Relaxed structures from a DFT study of P substituting for Ni at the coincidence interface of NiAl(110) with two sheets of graphene

They can include metastable forms and reference structures, such as a clean host or a free molecule. Learned potentials proposed many of the starting structures, and made any amorphous part.

A periodic cell (Al54C80Ni53P), relaxed in r2SCAN+rVV10 with the first 58 atoms held:
188
Lattice="8.5725 0 0 0 12.1234 0 -4.1205 0 20.717" pbc="T T T"
C -2.242 1.199 15.523
C -0.816 1.199 15.523
C 2.044 1.199 15.521
C 3.47 1.199 15.521
C -2.959 2.412 15.52
C -0.099 2.412 15.523
C 1.327 2.412 15.523
C 4.187 2.412 15.52
C -2.242 3.624 15.518
C -0.817 3.624 15.521
C 2.045 3.624 15.52
C 3.47 3.624 15.517
C -2.959 4.836 15.518
C -0.098 4.836 15.52
C 1.327 4.836 15.518
C 4.188 4.836 15.517
C -2.242 6.049 15.521
C -0.816 6.049 15.519
C 2.044 6.049 15.517
C 3.47 6.049 15.518
C -2.959 7.262 15.518
C -0.098 7.261 15.52
C 1.327 7.261 15.518
C 4.188 7.262 15.517
C -2.242 8.473 15.518
C -0.817 8.473 15.521
C 2.045 8.473 15.52
C 3.47 8.473 15.517
C -2.959 9.685 15.52
C -0.099 9.686 15.523
C 1.327 9.686 15.523
C 4.187 9.686 15.52
C -2.242 10.898 15.523
C -0.816 10.898 15.523
C 2.044 10.899 15.521
C 3.47 10.899 15.521
C -2.96 12.11 15.522
C -0.098 12.11 15.523
C 1.327 12.11 15.521
C 4.188 12.11 15.52
Al -2.02 2.006 19.077
Al 0.838 2.009 19.075
Al 3.696 2.007 19.075
Al -2.019 6.049 19.073
Al 0.839 6.049 19.079
Al 3.695 6.049 19.073
Al -2.02 10.091 19.077
Al 0.838 10.088 19.075
Al 3.696 10.09 19.075
Ni -3.449 4.03 19.255
Ni -0.593 4.028 19.253
Ni 2.267 4.027 19.254
Ni -3.449 8.068 19.255
Ni -0.593 8.07 19.253
Ni 2.267 8.07 19.254
Ni -3.45 12.11 19.255
Ni -0.588 12.11 19.254
Ni 2.263 12.11 19.255
Al 2.1 4.029 0.449
Al 4.956 4.03 0.449
Al 7.814 4.029 0.45
Al 2.1 8.068 0.449
Al 4.956 8.067 0.449
Al 7.814 8.068 0.449
Al 4.956 12.11 0.448
Al 7.816 12.11 0.45
Ni 0.672 2.008 0.471
Ni 3.528 2.008 0.469
Ni 6.385 2.007 0.466
Ni 0.669 6.049 0.477
Ni 3.528 6.049 0.481
Ni 6.386 6.049 0.484
Ni 0.672 10.09 0.471
Ni 3.528 10.09 0.47
Ni 6.385 10.09 0.466
Al 2.099 12.11 0.45
Al 2.102 2.007 2.476
Al 4.956 2.011 2.474
Al 7.812 2.007 2.472
Ni 0.67 4.031 2.46
Ni 3.524 4.033 2.465
Ni 6.384 4.029 2.463
Al 2.09 6.049 2.493
Al 4.956 6.049 2.497
Al 7.816 6.048 2.498
Ni 0.67 8.066 2.46
Ni 3.524 8.064 2.466
Ni 6.384 8.069 2.463
Al 2.102 10.09 2.476
Al 4.956 10.086 2.474
Al 7.812 10.09 2.472
Ni 0.671 12.111 2.483
Ni 3.533 12.11 2.463
Ni 6.381 12.11 2.454
Ni 0.67 1.992 4.489
Ni 3.537 2.002 4.501
Ni 6.382 2.014 4.491
Al -0.765 4.029 4.487
Al 2.102 4.022 4.491
Al 4.956 4.034 4.499
Ni 3.505 6.049 4.521
Ni 6.389 6.049 4.532
Al -0.765 8.068 4.487
Al 2.101 8.076 4.491
Al 4.956 8.063 4.499
Ni 0.67 10.105 4.489
Ni 3.537 10.095 4.502
Ni 6.382 10.083 4.49
Al -0.768 12.11 4.487
Al 2.108 12.111 4.496
Al 4.963 12.111 4.486
Ni 0.666 6.048 4.566
Ni 0.663 3.965 6.447
Ni 0.664 8.133 6.447
Al -0.776 1.996 6.499
Al 2.108 1.983 6.509
Al 4.973 2.024 6.509
Ni 3.513 4.034 6.514
Ni 6.399 4.063 6.526
Al 4.911 6.049 6.513
Ni 6.398 8.035 6.525
Ni 3.513 8.063 6.515
Al -0.775 10.101 6.499
Al 2.107 10.115 6.509
Al 4.973 10.073 6.51
Ni 0.657 12.11 6.514
Ni 3.558 12.111 6.511
Ni 6.378 12.11 6.494
Al -0.721 6.049 6.6
Al 2.052 6.049 6.582
Ni 0.639 2.013 8.407
Ni 3.575 1.961 8.425
Ni 6.387 2.009 8.44
Ni 6.253 6.048 8.414
Ni 0.638 10.085 8.407
Ni 3.575 10.136 8.425
Ni 6.388 10.088 8.44
Ni 3.507 6.05 8.509
Al 2.139 3.878 8.588
Al -0.742 4.043 8.575
Al 4.956 4.008 8.648
Al -0.742 8.055 8.575
Al 4.957 8.09 8.649
Al 2.138 8.22 8.587
Al -0.759 12.111 8.622
Al 2.088 12.11 8.609
Al 4.99 12.111 8.633
P 1.21 6.049 9.043
C -1.435 0.004 12.173
C 1.427 0.004 12.17
C 2.852 0.004 12.17
C 5.713 0.004 12.174
C -0.716 1.216 12.177
C 0.708 1.216 12.176
C 3.57 1.216 12.176
C 4.994 1.216 12.177
C -1.435 2.428 12.185
C 1.427 2.428 12.191
C 2.851 2.428 12.189
C 5.714 2.428 12.184
C -0.716 3.64 12.2
C 0.709 3.64 12.209
C 3.57 3.64 12.202
C 4.995 3.641 12.194
C -1.435 4.853 12.209
C 1.427 4.852 12.233
C 2.852 4.853 12.223
C 5.713 4.854 12.207
C -0.716 6.065 12.225
C 0.708 6.065 12.239
C 3.571 6.065 12.221
C 4.994 6.065 12.215
C -1.435 7.277 12.21
C 1.427 7.278 12.233
C 2.852 7.278 12.222
C 5.713 7.277 12.207
C -0.716 8.49 12.2
C 0.709 8.49 12.209
C 3.57 8.49 12.202
C 4.995 8.49 12.194
C -1.435 9.703 12.185
C 1.427 9.703 12.191
C 2.851 9.703 12.189
C 5.714 9.703 12.184
C -0.716 10.914 12.177
C 0.708 10.914 12.176
C 3.57 10.914 12.176
C 4.994 10.914 12.176

A periodic cell (Al54C80Ni53P), relaxed in r2SCAN+rVV10 with the first 58 atoms held:
188
Lattice="8.5725 0 0 0 12.1234 0 -4.1205 0 20.717" pbc="T T T"
C -2.242 1.199 15.523
C -0.816 1.199 15.523
C 2.044 1.199 15.521
C 3.47 1.199 15.521
C -2.959 2.412 15.52
C -0.099 2.412 15.523
C 1.327 2.412 15.523
C 4.187 2.412 15.52
C -2.242 3.624 15.518
C -0.817 3.624 15.521
C 2.045 3.624 15.52
C 3.47 3.624 15.517
C -2.959 4.836 15.518
C -0.098 4.836 15.52
C 1.327 4.836 15.518
C 4.188 4.836 15.517
C -2.242 6.049 15.521
C -0.816 6.049 15.519
C 2.044 6.049 15.517
C 3.47 6.049 15.518
C -2.959 7.262 15.518
C -0.098 7.261 15.52
C 1.327 7.261 15.518
C 4.188 7.262 15.517
C -2.242 8.473 15.518
C -0.817 8.473 15.521
C 2.045 8.473 15.52
C 3.47 8.473 15.517
C -2.959 9.685 15.52
C -0.099 9.686 15.523
C 1.327 9.686 15.523
C 4.187 9.686 15.52
C -2.242 10.898 15.523
C -0.816 10.898 15.523
C 2.044 10.899 15.521
C 3.47 10.899 15.521
C -2.96 12.11 15.522
C -0.098 12.11 15.523
C 1.327 12.11 15.521
C 4.188 12.11 15.52
Al -2.02 2.006 19.077
Al 0.838 2.009 19.075
Al 3.696 2.007 19.075
Al -2.019 6.049 19.073
Al 0.839 6.049 19.079
Al 3.695 6.049 19.073
Al -2.02 10.091 19.077
Al 0.838 10.088 19.075
Al 3.696 10.09 19.075
Ni -3.449 4.03 19.255
Ni -0.593 4.028 19.253
Ni 2.267 4.027 19.254
Ni -3.449 8.068 19.255
Ni -0.593 8.07 19.253
Ni 2.267 8.07 19.254
Ni -3.45 12.11 19.255
Ni -0.588 12.11 19.254
Ni 2.263 12.11 19.255
Al 4.956 4.027 0.449
Al 7.816 4.027 0.447
Al 2.1 8.07 0.449
Al 4.959 8.069 0.448
Al 7.817 8.07 0.45
Al 2.101 12.108 0.449
Al 7.816 12.107 0.45
Ni 0.672 2.006 0.47
Ni 3.529 2.007 0.471
Ni 6.388 2.007 0.466
Al 2.102 4.027 0.451
Ni 0.673 6.048 0.469
Ni 3.528 6.048 0.47
Ni 6.389 6.047 0.466
Ni 0.672 10.089 0.482
Ni 3.532 10.089 0.478
Ni 6.387 10.088 0.484
Al 4.959 12.108 0.451
Al 2.098 2.006 2.477
Al 4.96 2.005 2.473
Al 7.816 2.001 2.474
Ni 0.667 4.026 2.464
Ni 3.529 4.025 2.483
Ni 6.391 4.026 2.454
Al 2.098 6.045 2.476
Al 4.96 6.046 2.472
Al 7.817 6.05 2.474
Ni 0.676 8.072 2.466
Ni 3.53 8.069 2.46
Ni 6.388 8.067 2.463
Al 2.11 10.087 2.494
Al 4.956 10.087 2.499
Al 7.817 10.087 2.498
Ni 0.676 12.103 2.465
Ni 3.53 12.105 2.461
Ni 6.388 12.107 2.464
Ni 0.663 2.009 4.502
Ni 3.529 2.018 4.491
Ni 6.39 1.996 4.491
Al -0.764 4.023 4.486
Al 2.092 4.023 4.497
Al 4.968 4.024 4.487
Ni 0.663 6.039 4.502
Ni 3.529 6.029 4.489
Ni 6.39 6.051 4.489
Al -0.756 8.071 4.498
Al 2.099 8.058 4.493
Al 4.964 8.066 4.487
Ni 0.696 10.085 4.524
Ni 6.383 10.085 4.531
Al -0.755 12.1 4.499
Al 2.098 12.112 4.492
Al 4.964 12.104 4.488
Ni 3.532 10.085 4.569
Ni 3.535 0.043 6.45
Ni 3.536 8.001 6.45
Al -0.773 1.986 6.51
Al 2.092 2.026 6.51
Al 4.974 2.013 6.5
Ni 0.64 4.022 6.512
Ni 3.543 4.022 6.515
Ni 6.393 4.022 6.496
Al 2.092 6.018 6.512
Al 4.974 6.032 6.498
Al -0.775 6.058 6.508
Ni 0.685 8.068 6.516
Ni 6.373 8.096 6.523
Al -0.714 10.084 6.511
Ni 0.687 12.099 6.515
Ni 6.373 12.072 6.523
Al 2.148 10.083 6.589
Al 4.921 10.083 6.6
Ni 0.626 2.045 8.427
Ni 3.56 1.992 8.409
Ni 6.384 2.003 8.44
Ni 0.618 5.996 8.425
Ni 3.566 6.049 8.409
Ni 6.383 6.041 8.438
Ni 6.516 10.083 8.414
Ni 0.681 10.082 8.509
Al -0.761 0.001 8.644
Al 2.059 0.129 8.595
Al -0.789 4.02 8.637
Al 2.111 4.024 8.605
Al 4.956 4.02 8.627
Al 2.058 7.907 8.591
Al -0.762 8.042 8.648
Al 4.941 8.082 8.576
Al 4.944 12.088 8.572
P 2.958 10.078 9.063
C -0.834 1.21 12.196
C 0.591 1.21 12.196
C 3.453 1.21 12.2
C 4.877 1.21 12.2
C -1.553 2.421 12.184
C 1.31 2.422 12.185
C 2.734 2.422 12.186
C 5.596 2.421 12.186
C -0.834 3.634 12.177
C 0.591 3.634 12.177
C 3.452 3.634 12.177
C 4.877 3.634 12.176
C -1.552 4.847 12.177
C 1.309 4.847 12.175
C 2.734 4.847 12.174
C 5.596 4.847 12.177
C -0.833 6.059 12.184
C 0.59 6.059 12.18
C 3.453 6.059 12.181
C 4.877 6.059 12.184
C -1.553 7.271 12.189
C 1.309 7.271 12.194
C 2.734 7.271 12.196
C 5.596 7.27 12.191
C -0.834 8.484 12.199
C 0.591 8.484 12.208
C 3.452 8.483 12.219
C 4.877 8.483 12.203
C -1.553 9.696 12.207
C 1.309 9.696 12.228
C 2.733 9.696 12.238
C 5.596 9.696 12.209
C -0.834 10.908 12.212
C 0.59 10.908 12.219
C 3.453 10.909 12.235
C 4.877 10.909 12.219
C -1.552 12.121 12.204
C 1.309 12.121 12.212
C 2.734 12.121 12.218
C 5.596 12.121 12.208

A periodic cell (Al54C80Ni53P), relaxed in r2SCAN+rVV10 with the first 58 atoms held:
188
Lattice="8.5725 0 0 0 12.1234 0 -4.1205 0 20.717" pbc="T T T"
C -2.242 1.199 15.523
C -0.816 1.199 15.523
C 2.044 1.199 15.521
C 3.47 1.199 15.521
C -2.959 2.412 15.52
C -0.099 2.412 15.523
C 1.327 2.412 15.523
C 4.187 2.412 15.52
C -2.242 3.624 15.518
C -0.817 3.624 15.521
C 2.045 3.624 15.52
C 3.47 3.624 15.517
C -2.959 4.836 15.518
C -0.098 4.836 15.52
C 1.327 4.836 15.518
C 4.188 4.836 15.517
C -2.242 6.049 15.521
C -0.816 6.049 15.519
C 2.044 6.049 15.517
C 3.47 6.049 15.518
C -2.959 7.262 15.518
C -0.098 7.261 15.52
C 1.327 7.261 15.518
C 4.188 7.262 15.517
C -2.242 8.473 15.518
C -0.817 8.473 15.521
C 2.045 8.473 15.52
C 3.47 8.473 15.517
C -2.959 9.685 15.52
C -0.099 9.686 15.523
C 1.327 9.686 15.523
C 4.187 9.686 15.52
C -2.242 10.898 15.523
C -0.816 10.898 15.523
C 2.044 10.899 15.521
C 3.47 10.899 15.521
C -2.96 12.11 15.522
C -0.098 12.11 15.523
C 1.327 12.11 15.521
C 4.188 12.11 15.52
Al -2.02 2.006 19.077
Al 0.838 2.009 19.075
Al 3.696 2.007 19.075
Al -2.019 6.049 19.073
Al 0.839 6.049 19.079
Al 3.695 6.049 19.073
Al -2.02 10.091 19.077
Al 0.838 10.088 19.075
Al 3.696 10.09 19.075
Ni -3.449 4.03 19.255
Ni -0.593 4.028 19.253
Ni 2.267 4.027 19.254
Ni -3.449 8.068 19.255
Ni -0.593 8.07 19.253
Ni 2.267 8.07 19.254
Ni -3.45 12.11 19.255
Ni -0.588 12.11 19.254
Ni 2.263 12.11 19.255
Al 2.101 4.03 0.45
Al 4.957 4.029 0.449
Al 7.815 4.029 0.449
Al 2.101 8.067 0.45
Al 4.957 8.067 0.448
Al 7.815 8.068 0.45
Al 2.101 12.11 0.447
Al 7.812 12.11 0.45
Ni 0.671 2.007 0.466
Ni 3.529 2.007 0.47
Ni 6.385 2.008 0.47
Ni 0.671 6.048 0.484
Ni 3.528 6.048 0.482
Ni 6.388 6.048 0.478
Ni 0.671 10.09 0.466
Ni 3.529 10.089 0.469
Ni 6.384 10.089 0.471
Al 4.958 12.11 0.452
Al 2.099 2.011 2.474
Al 4.953 2.007 2.476
Al 7.815 2.007 2.472
Ni 0.671 4.029 2.463
Ni 3.532 4.034 2.466
Ni 6.385 4.031 2.459
Al 2.1 6.048 2.498
Al 4.965 6.048 2.494
Al 7.812 6.048 2.498
Ni 0.671 8.068 2.463
Ni 3.532 8.063 2.465
Ni 6.385 8.066 2.46
Al 2.099 10.085 2.474
Al 4.953 10.09 2.476
Al 7.815 10.089 2.472
Ni 0.675 12.11 2.454
Ni 3.521 12.11 2.464
Ni 6.384 12.11 2.483
Ni 0.671 2.014 4.489
Ni 3.517 2.002 4.501
Ni 6.383 1.992 4.489
Al -0.755 4.029 4.487
Al 2.098 4.034 4.498
Al 4.953 4.021 4.492
Ni 0.663 6.048 4.531
Ni 3.55 6.048 4.525
Al -0.755 8.067 4.487
Al 2.098 8.063 4.497
Al 4.952 8.075 4.492
Ni 0.671 10.082 4.49
Ni 3.518 10.095 4.501
Ni 6.383 10.104 4.49
Al -0.75 12.11 4.487
Al 2.09 12.109 4.486
Al 4.946 12.11 4.496
Ni 6.386 6.048 4.57
Ni 6.389 3.966 6.449
Ni 6.389 8.13 6.45
Al -0.745 1.996 6.499
Al 2.079 2.022 6.508
Al 4.945 1.982 6.51
Ni 3.539 4.032 6.513
Ni 0.653 4.059 6.52
Al 2.137 6.048 6.511
Ni 0.653 8.036 6.521
Ni 3.539 8.064 6.512
Al -0.745 10.101 6.5
Al 2.079 10.073 6.508
Al 4.944 10.113 6.51
Ni 0.674 12.11 6.495
Ni 3.494 12.11 6.512
Ni 6.395 12.11 6.514
Al -0.799 6.047 6.602
Al 5 6.048 6.591
Ni 0.664 2.005 8.44
Ni 3.473 1.96 8.424
Ni 6.416 2.016 8.407
Ni 0.792 6.048 8.416
Ni 0.665 10.09 8.44
Ni 3.474 10.135 8.425
Ni 6.415 10.079 8.408
Ni 3.526 6.046 8.509
Al 4.91 3.875 8.592
Al -0.778 4.045 8.575
Al 2.09 4.006 8.642
Al -0.778 8.05 8.575
Al 2.091 8.088 8.642
Al 4.908 8.22 8.592
Al -0.765 12.109 8.622
Al 2.063 12.11 8.638
Al 4.965 12.11 8.606
P 5.797 6.048 9.067
C -1.562 0.011 12.176
C 1.3 0.011 12.174
C 2.725 0.011 12.173
C 5.586 0.011 12.176
C -0.843 1.224 12.181
C 0.581 1.224 12.178
C 3.443 1.224 12.179
C 4.867 1.224 12.18
C -1.562 2.435 12.191
C 1.3 2.435 12.187
C 2.724 2.435 12.188
C 5.587 2.435 12.193
C -0.843 3.647 12.201
C 0.582 3.648 12.197
C 3.443 3.648 12.202
C 4.868 3.648 12.207
C -1.562 4.86 12.22
C 1.3 4.86 12.204
C 2.724 4.86 12.209
C 5.586 4.86 12.231
C -0.843 6.072 12.218
C 0.581 6.072 12.206
C 3.443 6.072 12.221
C 4.867 6.072 12.238
C -1.562 7.285 12.219
C 1.3 7.285 12.204
C 2.724 7.285 12.209
C 5.586 7.285 12.23
C -0.843 8.498 12.2
C 0.581 8.497 12.196
C 3.443 8.498 12.202
C 4.868 8.497 12.207
C -1.562 9.71 12.191
C 1.3 9.71 12.186
C 2.724 9.71 12.188
C 5.587 9.71 12.192
C -0.843 10.921 12.181
C 0.581 10.921 12.178
C 3.443 10.921 12.178
C 4.867 10.921 12.18

A periodic cell (Al54C80Ni53P), relaxed in r2SCAN+rVV10 with the first 58 atoms held:
188
Lattice="8.5725 0 0 0 12.1234 0 -4.1205 0 20.717" pbc="T T T"
C -2.242 1.199 15.523
C -0.816 1.199 15.523
C 2.044 1.199 15.521
C 3.47 1.199 15.521
C -2.959 2.412 15.52
C -0.099 2.412 15.523
C 1.327 2.412 15.523
C 4.187 2.412 15.52
C -2.242 3.624 15.518
C -0.817 3.624 15.521
C 2.045 3.624 15.52
C 3.47 3.624 15.517
C -2.959 4.836 15.518
C -0.098 4.836 15.52
C 1.327 4.836 15.518
C 4.188 4.836 15.517
C -2.242 6.049 15.521
C -0.816 6.049 15.519
C 2.044 6.049 15.517
C 3.47 6.049 15.518
C -2.959 7.262 15.518
C -0.098 7.261 15.52
C 1.327 7.261 15.518
C 4.188 7.262 15.517
C -2.242 8.473 15.518
C -0.817 8.473 15.521
C 2.045 8.473 15.52
C 3.47 8.473 15.517
C -2.959 9.685 15.52
C -0.099 9.686 15.523
C 1.327 9.686 15.523
C 4.187 9.686 15.52
C -2.242 10.898 15.523
C -0.816 10.898 15.523
C 2.044 10.899 15.521
C 3.47 10.899 15.521
C -2.96 12.11 15.522
C -0.098 12.11 15.523
C 1.327 12.11 15.521
C 4.188 12.11 15.52
Al -2.02 2.006 19.077
Al 0.838 2.009 19.075
Al 3.696 2.007 19.075
Al -2.019 6.049 19.073
Al 0.839 6.049 19.079
Al 3.695 6.049 19.073
Al -2.02 10.091 19.077
Al 0.838 10.088 19.075
Al 3.696 10.09 19.075
Ni -3.449 4.03 19.255
Ni -0.593 4.028 19.253
Ni 2.267 4.027 19.254
Ni -3.449 8.068 19.255
Ni -0.593 8.07 19.253
Ni 2.267 8.07 19.254
Ni -3.45 12.11 19.255
Ni -0.588 12.11 19.254
Ni 2.263 12.11 19.255
Al 2.101 4.029 0.449
Al 4.959 4.029 0.448
Al 7.817 4.03 0.45
Al 2.101 8.068 0.449
Al 4.959 8.068 0.449
Al 7.817 8.067 0.45
Al 7.816 12.11 0.447
Ni 0.673 2.007 0.47
Ni 3.53 2.008 0.47
Ni 6.388 2.007 0.466
Ni 0.673 6.049 0.481
Ni 3.531 6.049 0.478
Ni 6.389 6.049 0.484
Ni 0.673 10.09 0.469
Ni 3.529 10.089 0.471
Ni 6.388 10.09 0.466
Al 2.103 12.11 0.45
Al 4.957 12.11 0.451
Al 2.099 2.007 2.476
Al 4.961 2.007 2.472
Al 7.818 2.011 2.474
Ni 0.677 4.034 2.466
Ni 3.531 4.031 2.46
Ni 6.389 4.029 2.463
Al 2.111 6.049 2.493
Al 4.958 6.049 2.498
Al 7.818 6.049 2.497
Ni 0.677 8.064 2.465
Ni 3.531 8.066 2.46
Ni 6.389 8.068 2.463
Al 2.099 10.09 2.476
Al 4.961 10.09 2.472
Al 7.817 10.086 2.474
Ni 0.668 12.111 2.463
Ni 3.53 12.11 2.483
Ni 6.393 12.11 2.454
Ni 0.664 2.003 4.501
Ni 3.531 1.992 4.489
Ni 6.392 2.014 4.49
Al -0.755 4.034 4.499
Al 2.1 4.022 4.491
Al 4.966 4.029 4.487
Ni 0.696 6.048 4.521
Ni 6.385 6.048 4.532
Al -0.755 8.063 4.499
Al 2.099 8.075 4.491
Al 4.966 8.068 4.487
Ni 0.664 10.095 4.501
Ni 3.531 10.105 4.489
Ni 6.392 10.083 4.491
Al -0.762 12.11 4.486
Al 2.093 12.11 4.496
Al 4.969 12.111 4.487
Ni 3.535 6.049 4.567
Ni 3.537 3.965 6.447
Ni 3.538 8.132 6.448
Al -0.772 2.024 6.509
Al 2.094 1.982 6.509
Al 4.977 1.996 6.499
Ni 0.688 4.034 6.515
Ni 6.375 4.062 6.525
Al -0.71 6.049 6.513
Ni 6.375 8.035 6.526
Ni 0.689 8.063 6.514
Al -0.771 10.073 6.51
Al 2.093 10.114 6.509
Al 4.977 10.101 6.5
Ni 0.643 12.11 6.511
Ni 3.544 12.11 6.514
Ni 6.395 12.11 6.494
Al 2.149 6.048 6.583
Al 4.922 6.048 6.601
Ni 0.625 1.961 8.425
Ni 3.564 2.012 8.407
Ni 6.385 2.009 8.44
Ni 6.52 6.048 8.414
Ni 0.627 10.136 8.426
Ni 3.562 10.084 8.407
Ni 6.386 10.088 8.44
Ni 0.694 6.047 8.511
Al 2.063 3.876 8.586
Al -0.756 4.007 8.649
Al 4.943 4.043 8.575
Al -0.755 8.089 8.647
Al 4.943 8.054 8.575
Al 2.062 8.219 8.588
Al -0.789 12.11 8.632
Al 2.113 12.111 8.609
Al 4.96 12.11 8.623
P 2.987 6.048 9.047
C -1.614 0.045 12.175
C 1.247 0.045 12.172
C 2.672 0.045 12.17
C 5.533 0.045 12.174
C -0.896 1.258 12.178
C 0.529 1.258 12.177
C 3.391 1.258 12.177
C 4.815 1.258 12.178
C -1.615 2.469 12.184
C 1.248 2.469 12.19
C 2.671 2.469 12.191
C 5.534 2.469 12.186
C -0.896 3.682 12.195
C 0.529 3.682 12.203
C 3.39 3.682 12.211
C 4.815 3.682 12.2
C -1.614 4.895 12.207
C 1.247 4.894 12.224
C 2.671 4.894 12.234
C 5.534 4.895 12.211
C -0.895 6.107 12.216
C 0.528 6.107 12.221
C 3.391 6.107 12.241
C 4.815 6.107 12.226
C -1.614 7.319 12.207
C 1.247 7.319 12.223
C 2.671 7.32 12.232
C 5.534 7.319 12.211
C -0.896 8.531 12.195
C 0.529 8.532 12.202
C 3.39 8.532 12.21
C 4.815 8.532 12.2
C -1.615 9.744 12.184
C 1.248 9.744 12.19
C 2.671 9.744 12.191
C 5.534 9.744 12.186
C -0.896 10.956 12.178
C 0.529 10.956 12.177
C 3.391 10.956 12.177
C 4.815 10.956 12.177

A slab (Al54C80Ni53P), relaxed in r2SCAN+rVV10 with the first 58 atoms held:
188
Lattice="8.5725 0 0 0 12.1234 0 0 0 30.2" pbc="T T F"
C 2.044 1.199 9.864
C 3.47 1.199 9.864
C 6.331 1.199 9.865
C 7.757 1.199 9.866
C 1.327 2.412 9.865
C 4.187 2.412 9.863
C 5.614 2.412 9.862
C 8.474 2.412 9.865
C 2.045 3.624 9.863
C 3.47 3.624 9.86
C 6.331 3.624 9.861
C 7.756 3.624 9.864
C 1.327 4.836 9.861
C 4.188 4.836 9.86
C 5.614 4.836 9.861
C 8.475 4.836 9.862
C 2.044 6.049 9.86
C 3.47 6.049 9.861
C 6.331 6.049 9.863
C 7.757 6.049 9.862
C 1.327 7.261 9.861
C 4.188 7.262 9.86
C 5.614 7.262 9.861
C 8.475 7.261 9.862
C 2.045 8.473 9.863
C 3.47 8.473 9.86
C 6.331 8.473 9.861
C 7.756 8.473 9.864
C 1.327 9.686 9.865
C 4.187 9.686 9.863
C 5.614 9.685 9.862
C 8.474 9.686 9.865
C 2.044 10.899 9.864
C 3.47 10.899 9.864
C 6.331 10.898 9.865
C 7.757 10.898 9.866
C 1.327 12.11 9.864
C 4.188 12.11 9.863
C 5.613 12.11 9.865
C 8.475 12.11 9.866
Al 0.838 2.009 13.417
Al 3.696 2.007 13.418
Al 6.553 2.006 13.42
Al 0.839 6.049 13.422
Al 3.695 6.049 13.416
Al 6.554 6.049 13.416
Al 0.838 10.088 13.417
Al 3.696 10.09 13.418
Al 6.553 10.091 13.42
Ni 2.267 4.027 13.597
Ni 5.124 4.03 13.598
Ni 7.98 4.028 13.596
Ni 2.267 8.07 13.597
Ni 5.124 8.068 13.598
Ni 7.98 8.07 13.596
Ni 2.263 12.11 13.598
Ni 5.123 12.11 13.597
Ni 7.985 12.11 13.596
C 0.554 1.176 6.495
C 3.416 1.176 6.495
C 4.84 1.176 6.495
C 7.702 1.176 6.495
C 1.272 2.388 6.494
C 2.697 2.388 6.494
C 5.559 2.388 6.494
C 6.984 2.388 6.494
C 0.554 3.6 6.494
C 3.416 3.601 6.493
C 4.84 3.6 6.493
C 7.702 3.601 6.494
C 1.272 4.813 6.493
C 2.697 4.813 6.493
C 5.559 4.813 6.493
C 6.984 4.813 6.493
C 0.554 6.025 6.493
C 3.416 6.025 6.493
C 4.84 6.025 6.493
C 7.702 6.025 6.493
C 1.272 7.238 6.493
C 2.697 7.237 6.493
C 5.559 7.238 6.493
C 6.984 7.237 6.493
C 0.554 8.45 6.493
C 3.416 8.45 6.493
C 4.84 8.45 6.493
C 7.702 8.45 6.494
C 1.272 9.662 6.494
C 2.697 9.662 6.494
C 5.559 9.662 6.494
C 6.984 9.662 6.494
C 0.554 10.874 6.495
C 3.416 10.875 6.495
C 4.84 10.874 6.495
C 7.702 10.875 6.495
C 1.272 12.087 6.495
C 2.697 12.087 6.495
C 5.559 12.087 6.495
C 6.984 12.087 6.495
Ni 2.265 2.008 15.527
Ni 5.123 2.007 15.526
Ni 7.983 2.008 15.529
Al 0.838 4.028 15.512
Al 3.693 4.028 15.512
Al 6.553 4.028 15.509
Ni 2.266 6.048 15.528
Ni 5.124 6.048 15.526
Ni 7.981 6.048 15.528
Al 0.837 8.07 15.51
Al 3.695 8.071 15.512
Al 6.553 8.071 15.512
Ni 2.266 10.089 15.545
Ni 5.125 10.09 15.549
Ni 7.982 10.09 15.545
Al 0.837 12.11 15.512
Al 3.695 12.109 15.511
Al 6.554 12.109 15.511
Al 0.836 2.008 17.537
Al 3.695 2.007 17.534
Al 6.553 2.003 17.535
Ni 2.266 4.028 17.543
Ni 5.127 4.028 17.515
Ni 7.975 4.028 17.524
Al 0.835 6.047 17.537
Al 3.696 6.049 17.535
Al 6.553 6.052 17.535
Ni 2.264 8.072 17.521
Ni 5.124 8.073 17.526
Ni 7.986 8.073 17.524
Ni 2.265 12.107 17.521
Ni 5.125 12.107 17.525
Ni 7.985 12.106 17.525
Al 0.844 10.09 17.564
Al 3.689 10.089 17.567
Al 6.558 10.089 17.567
Al 3.702 4.027 19.548
Al 6.544 4.028 19.547
Al 3.697 8.072 19.547
Al 3.697 12.106 19.547
Ni 2.263 2.011 19.557
Ni 5.128 1.999 19.552
Ni 7.973 2.014 19.564
Al 0.832 4.028 19.555
Ni 2.264 6.044 19.558
Ni 7.973 6.041 19.563
Ni 5.127 6.057 19.552
Al 0.831 8.063 19.554
Al 6.558 8.076 19.558
Ni 2.253 10.089 19.65
Ni 5.115 10.089 19.598
Ni 8.017 10.09 19.607
Al 0.831 12.116 19.554
Al 6.558 12.103 19.558
Ni 2.263 0.03 21.52
Ni 2.264 8.025 21.519
Al 0.831 2.028 21.571
Al 3.705 2.013 21.557
Al 6.537 1.996 21.57
Ni 2.277 4.027 21.575
Ni 5.124 4.027 21.559
Ni 7.956 4.028 21.572
Al 0.831 6.028 21.57
Al 3.705 6.041 21.558
Al 6.538 6.06 21.57
Ni 5.114 8.09 21.568
Ni 7.999 8.073 21.581
Al 6.589 10.089 21.568
Ni 5.115 12.088 21.568
Ni 7.997 12.105 21.582
Al 0.888 10.089 21.727
Al 3.663 10.09 21.658
Ni 2.295 1.99 23.468
Ni 5.107 2.007 23.491
Ni 7.948 2.035 23.476
Ni 5.109 6.048 23.491
Ni 7.95 6.021 23.476
Ni 2.295 6.066 23.469
Ni 5.235 10.089 23.463
Al 3.674 8.112 23.631
Ni 7.915 10.092 23.606
Al 3.672 12.065 23.631
Al 6.53 0.017 23.708
Al 0.818 0.092 23.66
Al 0.847 4.027 23.677
Al 3.687 4.028 23.692
Al 6.529 4.028 23.694
Al 0.818 7.966 23.66
Al 6.533 8.039 23.705
P 1.39 10.091 24.584
